Calculated properties

tungstyl chloride, 2D form by DFT (PBEsol) → unit-cell parameter a 3.863 Å, cell length b 7.638 Å, separation of the outermost nuclei along the surface normal 4.522 Å
hafnium germanate in #15, Bi<sub>Hf</sub>, sublattice concentration 1/4 by r2SCAN meta-GGA → unit-cell parameter a 6.919 Å, cell length b 10.69 Å, lattice constant c 4.891 Å, average distance from the impurity site to the 8 nearest atoms 2.315 Å, relative change in mean atomic volume 3.714 %
Pd<sub>3</sub>Ag<sub>5</sub> in #65, Au<sub>Ag</sub> (site 2 of 3), sublattice concentration 1/20 by r2SCAN meta-GGA → unit-cell parameter a 7.875 Å, cell length b 8.129 Å, lattice constant c 4.076 Å, average distance from the impurity site to the 12 nearest atoms 2.847 Å, relative change in mean atomic volume 0.073 %
InGa<sub>2</sub>B<sub>2</sub>P<sub>5</sub> in #160, Ge<sub>P</sub> (site 5 of 5), sublattice concentration 1/15 by r2SCAN meta-GGA → unit-cell parameter a 3.639 Å, lattice constant c 46.43 Å, avg. dopant–NN distance 2.032 Å, relative change in mean atomic volume 0.106 %